Relaxed structures from a DFT study of Ta on Zn's site in MgZn7Se8 (F-43m)

They can include metastable forms and reference structures, such as a clean host or a free molecule. Learned potentials proposed many of the starting structures, and made any amorphous part.

A periodic cell (Mg4Se32TaZn27, charge -3, atomic moments summing to 2.4 μB), relaxed in r2SCAN:
64
Lattice="0 11.4043 0 -11.4043 0 0 0 0 11.4043" pbc="T T T"
Mg -0.065 0.097 0.089
Zn -2.168 2.324 0.59
Se -1.51 4.603 1.276
Se -4.421 1.417 1.376
Se -7.183 4.269 1.45
Se -9.958 7.141 1.44
Se -1.449 9.832 1.412
Se -7.131 9.921 1.424
Se -9.847 1.441 1.457
Se -4.331 7.16 1.461
Zn -2.164 0.61 2.335
Ta -0.419 2.705 2.652
Zn -5.739 2.827 2.821
Zn -8.521 11.378 2.843
Zn -8.607 5.65 2.879
Zn -2.888 5.758 2.881
Zn -0.018 8.528 2.87
Zn -5.679 8.589 2.929
Se -4.179 10.009 4.146
Se -10.052 4.158 4.154
Se -7.177 1.452 4.268
Se -4.296 4.263 4.264
Se -7.157 7.109 4.272
Se -1.483 7.178 4.287
Se -9.983 9.967 4.282
Se -1.441 1.309 4.593
Zn -8.618 2.876 5.649
Mg -0.017 5.641 5.643
Mg -5.668 11.345 5.632
Zn -2.866 2.873 5.746
Zn -5.739 5.676 5.686
Zn -8.573 8.523 5.692
Zn -2.958 8.6 5.653
Zn -11.372 11.308 5.837
Se -9.956 1.432 7.148
Se -4.316 1.456 7.15
Se -7.169 4.263 7.112
Se -9.989 7.136 7.148
Se -4.317 7.118 7.1
Se -7.186 9.944 7.137
Se -1.484 4.291 7.18
Se -1.481 9.902 7.162
Zn -0.021 2.868 8.527
Zn -8.581 5.679 8.539
Zn -5.741 8.534 8.524
Zn -2.92 11.379 8.511
Zn -5.69 2.904 8.586
Zn -2.971 5.664 8.591
Zn -0.031 8.548 8.576
Zn -8.574 11.386 8.573
Se -1.462 1.405 9.819
Se -7.129 1.405 9.929
Se -7.195 7.148 9.936
Se -1.489 7.148 9.918
Se -4.215 4.167 9.981
Se -9.984 4.264 9.98
Se -9.996 9.964 9.968
Se -4.323 9.955 9.964
Mg -5.683 5.643 11.344
Zn -11.368 5.813 11.325
Zn -8.52 2.828 11.388
Zn -2.906 8.513 11.394
Zn -8.583 8.567 11.396
Zn -5.754 11.386 11.398

A periodic cell (Mg4Se32TaZn27, charge -2, atomic moments summing to 1.9 μB), relaxed in r2SCAN:
64
Lattice="0 11.4043 0 -11.4043 0 0 0 0 11.4043" pbc="T T T"
Mg -0.056 0.055 0.06
Zn -2.128 2.265 0.625
Se -9.831 1.449 1.38
Se -4.418 1.435 1.367
Se -1.414 4.506 1.372
Se -9.958 7.14 1.44
Se -4.323 7.156 1.45
Se -1.44 9.812 1.399
Se -7.137 9.942 1.423
Se -7.177 4.284 1.455
Zn -2.239 0.529 2.358
Ta -0.358 2.536 2.713
Zn -5.739 2.835 2.82
Zn -8.524 11.403 2.832
Zn -8.622 5.645 2.881
Zn -2.885 5.762 2.853
Zn -0.016 8.52 2.875
Zn -5.679 8.588 2.915
Se -4.171 10.007 4.127
Se -10.059 4.123 4.155
Se -7.173 1.457 4.261
Se -4.299 4.284 4.264
Se -7.171 7.121 4.26
Se -1.48 7.165 4.285
Se -9.998 9.999 4.273
Se -1.558 1.305 4.628
Zn -2.954 8.601 5.644
Mg -5.659 11.342 5.619
Zn -8.602 2.869 5.661
Mg -11.403 5.647 5.652
Zn -5.741 5.714 5.686
Zn -8.58 8.546 5.686
Zn -2.949 2.913 5.819
Zn -11.368 11.353 5.837
Se -7.165 4.279 7.099
Se -4.31 7.132 7.102
Se -9.985 7.154 7.134
Se -1.471 9.922 7.143
Se -7.182 9.953 7.127
Se -9.955 1.446 7.155
Se -4.345 1.448 7.175
Se -1.484 4.298 7.181
Zn -0.027 2.875 8.54
Zn -8.578 5.707 8.523
Zn -5.745 8.539 8.522
Zn -2.91 11.386 8.514
Zn -5.698 2.929 8.592
Zn -2.977 5.665 8.593
Zn -0.034 8.544 8.565
Zn -8.573 11.382 8.566
Se -1.455 1.409 9.834
Se -7.135 1.42 9.922
Se -1.482 7.135 9.925
Se -7.19 7.155 9.936
Se -4.206 4.166 9.987
Se -9.987 4.293 9.969
Se -9.985 9.947 9.952
Se -4.322 9.963 9.959
Mg -5.679 5.647 11.333
Zn -11.383 5.803 11.346
Zn -8.496 2.873 11.364
Zn -2.913 8.508 11.383
Zn -8.58 8.566 11.398
Zn -5.755 11.4 11.387

A periodic cell (Mg4Se32TaZn27, atomic moments summing to 1.9 μB), relaxed in r2SCAN with forces of up to 0.19 eV/Å left:
64
Lattice="0 11.4043 0 -11.4043 0 0 0 0 11.4043" pbc="T T T"
Mg -11.385 0.017 0
Se -4.277 1.438 1.408
Se -9.894 1.489 1.434
Se -7.144 4.257 1.444
Se -1.419 4.312 1.39
Se -9.967 7.138 1.414
Se -4.24 7.187 1.44
Se -7.112 9.979 1.406
Se -1.448 9.951 1.45
Zn -5.71 2.857 2.845
Zn -8.511 5.739 2.83
Zn -2.863 5.728 2.827
Zn -11.399 8.548 2.847
Zn -5.72 8.539 2.845
Zn -2.924 11.342 2.804
Zn -8.522 11.398 2.833
Ta -0.179 2.691 3.01
Se -7.15 1.46 4.241
Se -9.895 4.267 4.213
Se -1.453 7.159 4.233
Se -4.265 9.911 4.244
Se -4.277 4.294 4.264
Se -7.12 7.146 4.289
Se -9.965 9.986 4.264
Se -1.627 1.234 4.47
Mg -5.691 0.002 5.7
Zn -8.522 2.868 5.708
Mg -11.385 5.7 5.685
Zn -5.695 5.724 5.699
Zn -2.842 8.543 5.697
Zn -8.54 8.568 5.704
Zn -2.923 2.9 5.767
Zn -11.361 11.338 5.77
Se -9.964 1.438 7.122
Se -7.112 4.296 7.126
Se -4.274 7.142 7.124
Se -9.94 7.173 7.146
Se -4.264 1.457 7.195
Se -1.448 4.253 7.157
Se -7.149 9.95 7.155
Se -1.429 9.952 7.153
Zn -8.557 5.716 8.539
Zn -2.843 5.725 8.536
Zn -8.539 11.402 8.539
Zn -2.843 0.003 8.563
Zn -11.399 2.855 8.559
Zn -5.719 2.857 8.566
Zn -11.392 8.541 8.564
Zn -5.712 8.551 8.555
Se -1.453 1.468 9.947
Se -4.24 4.262 9.919
Se -7.167 7.164 9.942
Se -9.94 9.959 9.933
Se -7.118 1.413 9.96
Se -9.967 4.289 9.968
Se -1.434 7.145 9.962
Se -4.275 9.981 9.964
Zn -5.695 0.003 11.383
Zn -8.51 2.872 11.366
Zn -2.863 2.874 11.378
Zn -11.394 5.736 11.37
Mg -5.689 5.713 11.393
Zn -8.557 8.566 11.39
Zn -2.842 8.572 11.384

A periodic cell (Mg4Se32TaZn27, charge +2, atomic moments summing to 0.7 μB), relaxed in r2SCAN with forces of up to 0.20 eV/Å left:
64
Lattice="0 11.4043 0 -11.4043 0 0 0 0 11.4043" pbc="T T T"
Se -4.307 1.417 1.418
Se -1.49 4.279 1.421
Se -9.987 7.152 1.415
Se -4.242 7.179 1.447
Se -7.129 9.972 1.415
Se -9.879 1.475 1.467
Se -7.147 4.251 1.45
Se -1.453 9.947 1.451
Ta -0.007 2.864 2.838
Zn -8.47 5.807 2.767
Zn -0.028 8.548 2.849
Zn -5.695 8.562 2.849
Zn -2.924 11.337 2.779
Zn -5.706 2.851 2.851
Zn -2.94 5.771 2.92
Zn -8.487 11.302 2.938
Se -7.157 1.458 4.244
Se -9.879 4.237 4.227
Se -1.462 7.162 4.244
Se -1.45 1.438 4.262
Se -4.307 4.284 4.285
Se -7.119 7.147 4.282
Se -9.991 9.949 4.284
Se -4.234 9.94 4.252
Zn -5.714 5.726 5.725
Mg -0.024 5.736 5.728
Zn -8.539 8.549 5.731
Zn -2.864 8.537 5.718
Mg -5.691 11.398 5.709
Zn -8.487 2.764 5.805
Zn -2.923 2.921 5.768
Zn -11.334 11.321 5.785
Se -7.129 4.287 7.134
Se -4.283 7.134 7.134
Se -1.438 9.974 7.131
Se -9.991 1.418 7.157
Se -4.234 1.449 7.167
Se -1.453 4.251 7.159
Se -9.939 7.161 7.157
Se -7.154 9.95 7.157
Zn -5.696 2.854 8.543
Zn -2.857 5.716 8.539
Zn -5.711 8.557 8.55
Zn -0.028 2.854 8.558
Zn -8.543 5.731 8.553
Zn -11.396 8.551 8.555
Zn -8.54 11.376 8.557
Zn -2.864 11.387 8.569
Se -1.461 1.457 9.943
Se -4.243 4.256 9.926
Se -7.156 7.168 9.94
Se -9.94 9.949 9.945
Se -7.119 1.419 9.96
Se -9.986 4.287 9.954
Se -1.433 7.132 9.974
Se -4.283 9.972 9.973
Zn -2.942 2.78 11.332
Zn -8.471 2.934 11.299
Zn -11.349 5.769 11.337
Mg -5.692 5.719 11.388
Zn -8.544 8.554 11.376
Zn -2.856 8.566 11.391
Zn -5.714 11.381 11.382
Mg -0.024 11.379 11.371

A periodic cell (Mg4Se32TaZn27, charge -1, atomic moments summing to 1.3 μB), relaxed in r2SCAN with forces of up to 0.23 eV/Å left:
64
Lattice="0 11.4043 0 -11.4043 0 0 0 0 11.4043" pbc="T T T"
Zn -8.586 8.526 0.013
Zn -2.85 8.52 0.014
Zn -5.706 11.363 0.039
Mg -0.007 11.388 -0.001
Se -4.268 1.409 1.428
Se -9.944 1.452 1.426
Se -7.17 4.21 1.417
Se -1.409 4.245 1.397
Se -10.007 7.095 1.42
Se -4.243 7.112 1.442
Se -7.142 9.937 1.424
Se -1.468 9.928 1.461
Zn -0.004 2.817 2.826
Zn -5.703 2.857 2.82
Zn -8.548 5.679 2.807
Zn -2.825 5.669 2.816
Zn -5.718 8.503 2.826
Zn -0.022 8.516 2.841
Zn -8.572 11.373 2.787
Zn -2.87 11.371 2.86
Se -7.144 1.38 4.166
Se -9.929 4.19 4.223
Se -7.187 7.144 4.248
Se -1.451 7.11 4.237
Se -4.243 9.883 4.234
Se -10.022 10.003 4.217
Se -1.436 1.407 4.261
Se -4.279 4.28 4.266
Zn -8.619 2.659 5.615
Zn -2.834 2.86 5.689
Mg -11.362 5.666 5.707
Zn -2.839 8.499 5.71
Zn -8.635 8.59 5.656
Mg -5.7 11.364 5.689
Zn -0.046 11.359 5.698
Ta -5.986 5.55 5.976
Se -10.038 1.346 7.127
Se -4.175 1.381 7.128
Se -10.01 7.218 7.132
Se -1.435 9.936 7.134
Se -1.429 4.21 7.161
Se -4.254 7.139 7.183
Se -7.162 9.926 7.155
Se -7.268 3.835 7.27
Zn -7.683 6.556 7.678
Zn -2.81 5.677 8.549
Zn -8.555 11.374 8.542
Zn -5.612 2.655 8.615
Zn -11.327 2.884 8.623
Zn -0.02 8.529 8.579
Zn -5.662 8.588 8.626
Zn -2.803 11.373 8.558
Se -1.434 1.448 9.931
Se -4.231 4.193 9.923
Se -9.891 4.349 9.883
Se -7.135 1.346 10.025
Se -1.426 7.098 10.003
Se -7.138 7.22 10.004
Se -9.957 9.929 9.95
Se -4.227 10.005 10.015
Zn -8.633 2.882 11.316
Zn -11.343 5.6 11.335
Zn -2.835 2.815 11.395
Mg -5.713 5.668 11.357

A periodic cell (Mg4Se32TaZn27, atomic moments summing to 1.9 μB), relaxed in r2SCAN with forces of up to 0.27 eV/Å left:
64
Lattice="0 11.4043 0 -11.4043 0 0 0 0 11.4043" pbc="T T T"
Mg -5.726 5.722 0.006
Zn -8.493 8.65 0.043
Zn -5.787 11.371 0.034
Se -4.283 1.424 1.39
Se -9.929 1.456 1.438
Se -7.176 4.241 1.446
Se -1.367 4.241 1.356
Se -4.182 7.121 1.428
Se -9.999 7.165 1.366
Se -1.456 9.97 1.435
Se -7.042 9.921 1.484
Zn -8.681 5.65 2.75
Zn -2.859 0.009 2.814
Zn -11.399 2.816 2.822
Zn -5.715 2.81 2.811
Zn -2.741 5.68 2.762
Zn -11.394 8.577 2.829
Zn -8.492 11.362 2.755
Zn -5.172 7.924 3.482
Se -7.167 1.459 4.218
Se -9.985 4.227 4.231
Se -4.193 4.242 4.175
Se -7.41 7.208 4.197
Se -1.44 7.184 4.22
Se -9.999 10.039 4.24
Se -1.438 1.432 4.252
Se -4.181 9.978 4.283
Ta -5.651 5.877 5.519
Zn -11.395 0.043 5.677
Zn -2.849 2.811 5.71
Zn -8.552 2.853 5.665
Mg -0.013 5.713 5.692
Zn -2.739 8.644 5.724
Mg -5.726 11.399 5.682
Zn -8.681 8.656 5.755
Se -9.973 1.464 7.111
Se -4.276 1.465 7.149
Se -7.119 4.311 7.094
Se -1.489 4.259 7.146
Se -9.984 7.173 7.178
Se -4.192 7.232 7.161
Se -7.176 9.959 7.164
Se -1.367 10.05 7.165
Zn -8.571 0.03 8.548
Zn -0.012 2.877 8.527
Zn -2.874 0.028 8.551
Zn -5.721 2.855 8.551
Zn -8.553 5.739 8.553
Zn -2.849 5.696 8.594
Zn -11.399 8.583 8.588
Zn -5.715 8.595 8.597
Se -1.464 1.485 9.919
Se -9.974 4.293 9.942
Se -4.275 4.256 9.941
Se -7.168 7.186 9.946
Se -9.929 9.967 9.949
Se -7.138 1.441 9.965
Se -1.438 7.153 9.973
Se -4.282 10.015 9.982
Mg -11.403 0.027 11.378
Zn -8.571 2.857 11.375
Zn -2.873 2.853 11.378
Zn -11.395 5.727 11.362
Zn -2.859 8.591 11.398

A periodic cell (Mg8Se64TaZn55, charge +3), relaxed in r2SCAN:
128
Lattice="-11.4043 0 11.4043 0 11.4043 11.4043 -11.4043 11.4043 0" pbc="T T T"
Zn -2.827 2.828 0.029
Mg -5.699 5.698 0.048
Zn -8.576 8.577 0.03
Mg -11.403 11.401 0.001
Zn -2.826 0.032 2.827
Zn -0.03 2.828 2.827
Zn -11.374 8.578 2.828
Zn -8.577 11.376 2.828
Zn -5.701 2.86 2.86
Zn -8.546 5.707 2.859
Zn -2.858 5.703 2.859
Zn -5.704 8.547 2.859
Se -4.276 4.276 4.277
Se -7.127 7.128 4.278
Se -9.977 9.977 4.284
Se -12.83 12.83 4.284
Zn -14.13 8.678 5.584
Zn -8.673 14.135 5.585
Mg -5.701 0.044 5.703
Zn -8.545 2.86 5.704
Zn -2.859 2.86 5.701
Mg -11.357 5.698 5.705
Zn -5.702 5.704 5.703
Mg -0.046 5.698 5.701
Zn -8.546 8.548 5.701
Zn -2.858 8.547 5.705
Zn -11.403 11.407 5.691
Mg -5.701 11.355 5.704
Se -7.128 4.276 7.129
Se -4.276 7.128 7.128
Se -12.826 9.982 7.15
Se -9.98 12.828 7.148
Se -9.937 7.165 7.165
Se -7.165 9.937 7.166
Se -15.645 12.871 7.164
Se -12.872 15.644 7.166
Zn -5.704 2.86 8.546
Zn -8.546 5.703 8.547
Zn -2.858 5.707 8.546
Zn -5.7 8.548 8.547
Zn -11.375 8.552 8.55
Zn -8.549 11.38 8.55
Zn -8.578 0.031 8.578
Zn -11.375 2.828 8.578
Zn -0.03 8.578 8.577
Zn -14.259 11.438 8.551
Zn -2.827 11.377 8.577
Zn -11.433 14.261 8.551
Zn -14.135 5.588 8.674
Zn -17.226 8.678 8.679
Zn -5.585 14.136 8.673
Zn -8.676 17.228 8.678
Se -7.163 7.164 9.939
Se -9.948 9.951 9.949
Se -15.643 15.644 9.936
Se -9.977 4.282 9.978
Se -12.827 7.147 9.982
Se -15.66 9.982 9.983
Se -4.282 9.977 9.978
Se -18.525 12.83 9.978
Se -7.146 12.828 9.982
Se -12.857 12.859 9.952
Se -9.981 15.661 9.982
Se -12.83 18.525 9.979
Zn -8.578 2.828 11.375
Zn -11.404 5.691 11.405
Mg -5.703 5.699 11.359
Zn -14.26 8.552 11.434
Zn -8.549 8.552 11.375
Zn -2.827 8.578 11.374
Zn -17.119 11.407 11.406
Mg -11.404 11.403 11.405
Zn -5.689 11.407 11.404
Zn -14.258 14.261 11.375
Zn -8.55 14.261 11.433
Zn -11.404 17.119 11.405
Se -12.831 4.282 12.832
Se -9.981 7.148 12.828
Se -18.525 9.976 12.832
Se -7.148 9.982 12.827
Se -15.661 12.827 12.828
Se -4.283 12.83 12.832
Se -18.567 15.646 12.829
Se -12.825 15.661 12.826
Se -9.977 18.524 12.831
Se -15.648 18.565 12.826
Se -15.644 7.164 12.872
Se -12.859 9.951 12.86
Se -21.349 12.862 12.864
Se -9.951 12.859 12.858
Se -7.165 15.643 12.873
Se -12.864 21.348 12.865
Zn -8.675 5.587 14.134
Zn -5.583 8.679 14.13
Zn -17.222 14.137 14.137
Zn -14.132 17.226 14.133
Zn -11.434 8.552 14.26
Zn -14.259 11.38 14.26
Zn -8.55 11.438 14.259
Zn -11.376 14.261 14.259
Se -12.87 7.164 15.646
Se -15.642 9.936 15.644
Se -18.563 12.825 15.649
Se -7.163 12.871 15.646
Se -21.384 15.646 15.645
Se -9.935 15.643 15.644
Se -15.646 21.384 15.647
Se -9.982 9.982 15.66
Se -12.827 12.827 15.663
Se -15.696 15.702 15.697
Se -18.496 18.501 15.719
Se -12.824 18.564 15.65
Zn -11.405 11.407 17.119
Ta -17.102 17.092 17.108
Zn -8.679 8.68 17.227
Zn -14.136 14.137 17.222
Se -12.83 9.977 18.526
Se -9.977 12.83 18.526
Se -18.515 15.704 18.513
Se -15.712 18.506 18.499
Se -15.647 12.826 18.565
Se -12.829 15.645 18.568
Se -21.387 18.564 18.564
Se -18.566 21.384 18.567
Se -21.348 21.347 21.349
Se -12.862 12.862 21.351
Se -15.645 15.646 21.384
Se -18.562 18.563 21.389

A periodic cell (Mg8Se64TaZn55, charge +1, atomic moments summing to 1.4 μB), relaxed in r2SCAN:
128
Lattice="-11.4043 0 11.4043 0 11.4043 11.4043 -11.4043 11.4043 0" pbc="T T T"
Zn -2.835 2.836 0.014
Mg -5.701 5.699 0.013
Zn -8.568 8.568 0.014
Zn -2.837 0.014 2.837
Zn -0.014 2.836 2.836
Zn -11.392 8.567 2.839
Zn -8.568 11.392 2.837
Zn -5.702 2.854 2.855
Zn -8.552 5.705 2.854
Zn -2.855 5.702 2.855
Zn -5.705 8.551 2.854
Se -4.277 4.276 4.278
Se -7.128 7.126 4.278
Se -9.976 9.974 4.277
Se -12.833 12.832 4.278
Mg -5.702 0.009 5.703
Zn -8.55 2.855 5.704
Zn -2.855 2.854 5.702
Mg -11.392 5.699 5.704
Zn -5.703 5.703 5.703
Mg -0.012 5.699 5.702
Zn -14.204 8.605 5.666
Zn -8.552 8.551 5.702
Zn -2.854 8.551 5.704
Zn -11.406 11.403 5.688
Mg -5.702 11.39 5.703
Zn -8.607 14.202 5.667
Se -7.127 4.276 7.128
Se -4.277 7.126 7.129
Se -12.818 9.99 7.14
Se -9.995 12.813 7.139
Se -9.941 7.159 7.162
Se -7.161 9.939 7.162
Se -15.649 12.866 7.162
Se -12.869 15.647 7.162
Zn -8.57 0.015 8.57
Zn -11.392 2.836 8.57
Zn -5.704 2.855 8.551
Zn -14.203 5.667 8.607
Zn -8.551 5.702 8.551
Zn -2.854 5.705 8.552
Zn -17.145 8.606 8.607
Zn -11.392 8.553 8.553
Zn -5.702 8.551 8.552
Zn -0.015 8.569 8.569
Zn -14.257 11.42 8.554
Zn -8.553 11.392 8.553
Zn -2.837 11.392 8.569
Zn -5.668 14.202 8.607
Zn -11.419 14.257 8.555
Zn -8.607 17.143 8.606
Se -7.161 7.159 9.942
Se -9.948 9.946 9.948
Se -15.647 15.646 9.941
Se -9.975 4.275 9.976
Se -12.816 7.138 9.994
Se -15.671 9.991 9.993
Se -4.277 9.973 9.976
Se -18.532 12.832 9.977
Se -7.138 12.813 9.996
Se -12.86 12.859 9.951
Se -9.994 15.671 9.995
Se -12.834 18.531 9.977
Zn -8.57 2.836 11.392
Zn -11.405 5.688 11.406
Mg -5.702 5.699 11.393
Zn -14.258 8.553 11.419
Zn -8.552 8.553 11.392
Zn -2.838 8.567 11.393
Zn -17.122 11.404 11.405
Mg -11.404 11.402 11.405
Zn -5.688 11.403 11.407
Zn -14.256 14.257 11.392
Zn -8.554 14.257 11.419
Zn -11.406 17.122 11.406
Mg -11.405 22.805 11.406
Se -12.834 4.275 12.835
Se -9.993 7.138 12.818
Se -18.533 9.974 12.835
Se -7.139 9.99 12.819
Se -15.671 12.814 12.816
Se -4.277 12.832 12.835
Se -18.573 15.639 12.843
Se -12.817 15.67 12.818
Se -9.976 18.531 12.834
Se -15.642 18.57 12.844
Se -15.649 7.159 12.869
Se -12.862 9.947 12.862
Se -21.355 12.856 12.86
Se -9.95 12.86 12.862
Se -7.162 15.647 12.869
Se -12.86 21.351 12.86
Zn -8.607 5.666 14.204
Zn -5.666 8.605 14.205
Zn -17.144 14.202 14.204
Zn -14.204 17.144 14.205
Zn -11.419 8.553 14.259
Zn -14.258 11.392 14.258
Zn -8.554 11.42 14.258
Zn -11.392 14.257 14.257
Se -15.648 9.938 15.648
Se -18.572 12.84 15.643
Se -7.161 12.866 15.65
Se -21.37 15.638 15.641
Se -15.642 15.639 15.643
Se -9.941 15.646 15.648
Se -18.569 18.567 15.647
Se -12.842 18.569 15.643
Se -15.64 21.369 15.641
Se -12.869 7.159 15.65
Se -9.992 9.99 15.672
Se -12.815 12.814 15.671
Zn -8.606 8.605 17.145
Zn -11.405 11.404 17.122
Zn -14.203 14.202 17.144
Ta -17.105 17.098 17.108
Se -12.834 9.974 18.533
Se -9.976 12.832 18.533
Se -15.642 12.841 18.573
Se -18.571 15.641 18.571
Se -12.843 15.639 18.574
Se -21.372 18.57 18.573
Se -15.645 18.568 18.57
Se -18.574 21.371 18.574
Se -12.859 12.856 21.356
Se -15.64 15.638 21.37
Se -18.572 18.569 21.373
Se -21.354 21.351 21.355

A periodic cell (Mg8Se64TaZn55, atomic moments summing to 1.9 μB), relaxed in r2SCAN with forces of up to 0.11 eV/Å left:
128
Lattice="-11.4043 0 11.4043 0 11.4043 11.4043 -11.4043 11.4043 0" pbc="T T T"
Mg -5.704 5.7 0.004
Mg -11.402 11.404 0.001
Zn -2.846 0.009 2.847
Zn -11.398 8.56 2.848
Zn -5.703 2.851 2.852
Zn -8.555 5.705 2.851
Zn -2.852 5.706 2.853
Zn -5.701 8.555 2.852
Se -4.275 4.275 4.277
Se -7.128 7.128 4.277
Se -9.973 9.981 4.274
Se -12.826 12.836 4.274
Zn -8.637 14.17 5.65
Zn -8.552 2.853 5.702
Zn -2.852 2.852 5.703
Zn -5.702 5.704 5.703
Zn -14.238 8.573 5.682
Zn -8.556 8.556 5.703
Zn -2.851 8.555 5.703
Mg -17.103 11.4 5.702
Zn -11.426 11.384 5.691
Mg -5.703 11.399 5.705
Mg -11.406 17.104 5.706
Se -7.128 4.276 7.131
Se -4.276 7.128 7.13
Se -12.831 9.979 7.134
Se -10.017 12.791 7.135
Se -9.947 7.16 7.161
Se -7.162 9.944 7.163
Se -15.649 12.863 7.161
Se -12.865 15.648 7.163
Zn -14.256 5.721 8.537
Zn -17.09 8.56 8.537
Zn -8.552 0.002 8.554
Zn -11.407 2.856 8.554
Zn -5.701 2.854 8.554
Zn -8.553 5.708 8.555
Zn -2.851 5.705 8.557
Zn -11.404 8.556 8.551
Zn -5.702 8.556 8.558
Zn -14.255 11.409 8.553
Zn -8.555 11.396 8.556
Zn -5.642 14.168 8.64
Zn -11.417 14.255 8.557
Zn -8.633 17.153 8.634
Se -7.158 7.16 9.949
Se -15.647 15.647 9.947
Se -9.977 4.275 9.98
Se -12.832 7.13 9.979
Se -9.949 9.938 9.95
Se -15.68 9.977 9.98
Se -4.272 9.981 9.975
Se -18.533 12.831 9.981
Se -7.133 12.791 10.019
Se -12.867 12.858 9.954
Se -10.016 15.676 10.018
Se -12.826 18.536 9.973
Zn -14.248 2.855 11.406
Zn -8.552 2.856 11.409
Zn -11.403 5.704 11.405
Zn -19.952 8.56 11.404
Zn -14.256 8.556 11.406
Zn -8.549 8.556 11.406
Zn -2.846 8.56 11.399
Zn -17.107 11.408 11.405
Mg -11.406 11.399 11.408
Zn -5.69 11.386 11.426
Zn -14.254 14.26 11.405
Zn -8.556 14.255 11.416
Mg -17.104 17.106 11.409
Zn -11.426 17.121 11.426
Se -12.83 4.28 12.833
Se -9.977 7.13 12.834
Se -18.529 9.977 12.831
Se -7.133 9.981 12.831
Se -15.68 12.831 12.834
Se -4.272 12.835 12.828
Se -12.831 15.677 12.833
Se -9.972 18.536 12.828
Se -15.64 18.574 12.848
Se -15.648 7.161 12.863
Se -12.865 9.943 12.868
Se -21.349 12.864 12.864
Se -9.952 12.859 12.868
Se -18.566 15.649 12.866
Se -7.161 15.648 12.866
Se -12.86 21.353 12.862
Zn -5.682 8.575 14.236
Zn -14.241 17.13 14.241
Zn -11.404 2.857 14.25
Zn -8.536 5.721 14.256
Zn -11.405 8.556 14.258
Zn -19.953 11.406 14.25
Zn -14.255 11.407 14.257
Zn -8.551 11.409 14.256
Zn -17.091 14.274 14.256
Zn -11.404 14.26 14.255
Se -15.646 9.945 15.649
Se -18.555 12.861 15.641
Se -9.944 15.648 15.649
Se -21.348 15.657 15.64
Se -12.846 18.573 15.642
Se -15.638 21.365 15.639
Se -12.861 7.16 15.651
Se -9.977 9.978 15.682
Se -12.831 12.831 15.683
Se -7.159 12.862 15.651
Se -15.678 15.726 15.679
Se -18.485 18.543 15.674
Zn -8.535 8.56 17.091
Zn -11.403 11.408 17.109
Zn -14.255 14.275 17.093
Mg -11.406 17.106 17.106
Ta -17.326 16.888 17.326
Se -12.828 9.977 18.531
Se -9.978 12.831 18.536
Se -15.676 18.541 18.487
Se -15.637 12.86 18.556
Se -12.865 15.649 18.568
Se -21.345 18.572 18.555
Se -18.566 21.351 18.568
Se -18.758 15.432 18.768
Zn -11.402 8.559 19.953
Zn -14.248 11.406 19.956
Se -18.554 18.572 21.348
Se -21.348 21.35 21.35
Se -12.861 12.863 21.352
Se -15.637 15.656 21.353
